{"compound": "Cs2Au", "space_group": "Cmcm", "method": "r2SCAN", "least plasma energy over polarisations [eV]": 1.45, "share of sunlight that a flat surface absorbs [%]": 75, "transmittance of daylight through a film 200 nm thick [%]": 3, "ratio of the second-greatest to the greatest of the three principal plasma energies": 0.86}
{"compound": "MgPtGa", "space_group": "F-43m", "system": "wavelength: 633, thickness: 10", "method": "PBEsol", "least plasma energy over polarisations [eV]": 7.21, "reflectance at 633 nm [%]": 83, "plasmonic quality −ε1/ε2 at 633 nm": 2.13, "lightness L*": 89, "redness a*": 1, "yellowness b*": 13}
{"compound": "rhombohedral Na2Ag2I", "space_group": "R-3m, #166", "method": "r2SCAN+rVV10", "least plasma energy over polarisations [eV]": 0.58, "share of sunlight that a flat surface absorbs [%]": 48, "plasmonic quality −ε1/ε2 at 1550 nm": 0.42, "reflectance at 1550 nm [%]": 52, "contrast of the reflectance between polarisations at 1550 nm [points]": 49}
{"compound": "NbNiP8", "space_group": "P-31c", "system": "wavelength: 633, thickness: 10", "method": "PBEsol", "least plasma energy over polarisations [eV]": 2.59, "ratio of the second-greatest to the greatest of the three principal plasma energies": 1, "reflectance at 633 nm [%]": 55, "plasmonic quality −ε1/ε2 at 633 nm": 0.00, "lightness L*": 77, "redness a*": 2}
{"compound": "Li2SnBi", "space_group": "P4/mmm", "system": "wavelength: 633, thickness: 10", "method": "PBEsol", "least plasma energy over polarisations [eV]": 6.28, "ratio of the second-greatest to the greatest of the three principal plasma energies": 1, "reflectance at 633 nm [%]": 86, "plasmonic quality −ε1/ε2 at 633 nm": 6.00, "lightness L*": 88, "redness a*": 7}
{"compound": "tetragonal Ca3Al8B12", "space_group": "P4/mmm, #123", "system": "wavelength: 555, thickness: 10", "method": "PBEsol", "least plasma energy over polarisations [eV]": 2.05, "ratio of the second-greatest to the greatest of the three principal plasma energies": 1, "reflectance at 555 nm [%]": 67, "plasmonic quality −ε1/ε2 at 555 nm": 0.28, "lightness L*": 86, "redness a*": -3}
{"compound": "cubic MgPtCd2", "space_group": "Fm-3m, #225", "method": "r2SCAN", "least plasma energy over polarisations [eV]": 7.95, "share of sunlight that a flat surface absorbs [%]": 26, "plasmonic quality −ε1/ε2 at 633 nm": 2.66, "reflectance at 633 nm [%]": 79, "transmittance of daylight through a film 10 nm thick [%]": 53, "contrast of the reflectance between polarisations at 633 nm [points]": 0}
{"compound": "hexagonal BaCu2Ga", "space_group": "P63/mmc, #194", "method": "r2SCAN+rVV10", "least plasma energy over polarisations [eV]": 2.15, "share of sunlight that a flat surface absorbs [%]": 39, "plasmonic quality −ε1/ε2 at 633 nm": 0.40, "reflectance at 633 nm [%]": 59, "transmittance of daylight through a film 10 nm thick [%]": 42, "contrast of the reflectance between polarisations at 633 nm [points]": 16}
{"compound": "hexagonal KYI3", "space_group": "P63/m, #176", "method": "r2SCAN+rVV10", "least plasma energy over polarisations [eV]": 0.46, "share of sunlight that a flat surface absorbs [%]": 79}
{"compound": "SrCa2Cd", "space_group": "Cmcm", "system": "wavelength: 532, thickness: 10", "method": "PBEsol", "least plasma energy over polarisations [eV]": 2.31, "ratio of the second-greatest to the greatest of the three principal plasma energies": 0.76, "reflectance at 532 nm [%]": 67, "plasmonic quality −ε1/ε2 at 532 nm": 1.48, "lightness L*": 86, "redness a*": -1}
{"compound": "half-Heusler MgPtSn", "system": "wavelength: 633, thickness: 10", "method": "PBEsol", "least plasma energy over polarisations [eV]": 7.21, "ratio of the second-greatest to the greatest of the three principal plasma energies": 1, "width of the clear window above the lowest plasmon [eV]": 0.00, "reflectance at 633 nm [%]": 84, "plasmonic quality −ε1/ε2 at 633 nm": 2.85, "lightness L*": 87}
{"compound": "CaHg2", "space_group": "P6/mmm", "method": "r2SCAN", "least plasma energy over polarisations [eV]": 4.79, "share of sunlight that a flat surface absorbs [%]": 33, "plasmonic quality −ε1/ε2 at 555 nm": 0.81, "reflectance at 555 nm [%]": 75, "transmittance of daylight through a film 10 nm thick [%]": 32, "contrast of the reflectance between polarisations at 555 nm [points]": 5}
{"compound": "rock-salt LuTe", "method": "r2SCAN+rVV10", "least plasma energy over polarisations [eV]": 6.21, "share of sunlight that a flat surface absorbs [%]": 40, "plasmonic quality −ε1/ε2 at 532 nm": 0.33, "reflectance at 532 nm [%]": 37, "transmittance of daylight through a film 10 nm thick [%]": 63}
{"compound": "tetragonal SrMgPd", "space_group": "P4/nmm, #129", "system": "wavelength: 800, thickness: 10", "method": "PBEsol", "least plasma energy over polarisations [eV]": 2.86, "ratio of the second-greatest to the greatest of the three principal plasma energies": 1, "reflectance at 800 nm [%]": 75, "plasmonic quality −ε1/ε2 at 800 nm": 1.01, "lightness L*": 82, "redness a*": 6}
{"compound": "trigonal K3NaB3N3", "space_group": "P3, #143", "method": "r2SCAN", "least plasma energy over polarisations [eV]": 1.38, "share of sunlight that a flat surface absorbs [%]": 15, "plasmonic quality −ε1/ε2 at 532 nm": 6.30, "reflectance at 532 nm [%]": 86, "transmittance of daylight through a film 10 nm thick [%]": 95, "contrast of the reflectance between polarisations at 532 nm [points]": 3}
{"compound": "tetragonal PbLu2O2", "space_group": "I4/mmm, #139", "method": "r2SCAN+rVV10", "least plasma energy over polarisations [eV]": 0.56, "share of sunlight that a flat surface absorbs [%]": 42, "plasmonic quality −ε1/ε2 at 633 nm": 1.10, "reflectance at 633 nm [%]": 67, "transmittance of daylight through a film 10 nm thick [%]": 94, "contrast of the reflectance between polarisations at 633 nm [points]": 65}